DFT results

At the LAK on r2SCAN geometries level, an O atom (bonded to 2 In, 1 Ga and 1 Zn; 2.76 Å from the defect) at an O vacancy holding one H (charge +1; as H on metal; the missing O was bonded to 2 Ga and 1 Zn; nearest metals Ga at 1.8 Å, Zn at 2.0 Å, Ga at 2.8 Å, In at 2.9 Å and In at 3.4 Å) in glassy InGaZnO₄ (remark: such values missed their lab check; a learned potential made the glass; includes a lasting rearrangement of the glass; the sign means little, as η is near 1) shows a ¹⁷O quadrupole coupling constant (C_Q) of -2.88 MHz.